Calculated properties

Compound; Symmetry; Case; Functional; Remark; Result
solid solution of 50 mol% ZnTe in ZnSe, As-doped at a level of 10^16.15 cm⁻³, after growth at 550 °C with anion share 0.5; -; -; r2SCAN; an upper limit; log₁₀ of the charge carried by compensating defects in e per cm³ 12
Co-Pt-Cu-Al compound CoPt4CuAl2; Amm2, no. 38; H interstitial; GGA-PBEsol; -; "single-atom hydrogen binding energy in the host -0.53 eV; V(host + one H atom) − V(host) 3.0 Å3; net cell magnetic moment change ΔM for one added H atom -0.12 μ_B"
AcPdGe; P63/mmc; (0001) surface; r²SCAN; -; surface energy γ 1.28 J/m^2
LaTiSbO6; P312, no. 149; -; HSE06; -; calculated minimum direct energy gap 4.83 eV